Calculations on Nb migration by the vacancy mechanism in MoP in P-6m2 (on Mo's site, paired with a vacancy of Mo) with DFT (r2SCAN) (remark: a structure wasn't relaxed in its final electronic state) yield a q_Bader(Nb) at the transition state of 1.27 e, a magnetic moment of Nb at the transition state of 0.01 μ_B, a relaxation volume at the saddle point of 7.1 Å3, a shortest Nb-P interatomic distance at the saddle point of 2.46 angstrom and a shortest Nb-Mo interatomic distance at the saddle point of 3.18 angstrom.
With DFT (r2SCAN), we obtain for an extra Nb atom in amorphous Ta50Si20N30 (relaxed from the largest voids, mean over sites) (remark: a learned potential made the glass) a Bader charge of Nb at the transition state of the easiest hop of 0.90 e, an atomic volume of Nb from Bader analysis, saddle point of the easiest hop of 14.6 Å3, a magnetic moment of Nb at the saddle point of the lowest-barrier hop of 0 μ_B and a nearest-neighbor distance of Nb at the saddle point of the lowest-barrier hop of 2.15 angstrom.